Simulation summary

At the rev-vdW-DF2 level, TaBr₅* → TaBr₄* + Br* on the N-terminated ε-TaN(101̄1) surface (remark: it probably has a faster way to split; a reactant or product has no intact minimum) shows a Ta–Br distance in the transition state, breaking bond of 2.90 angstrom, a modulus of the imaginary harmonic frequency of the transition structure on a rigid slab of 24 cm⁻¹ and a q_Bader(ads) at the TS of -1.14 e.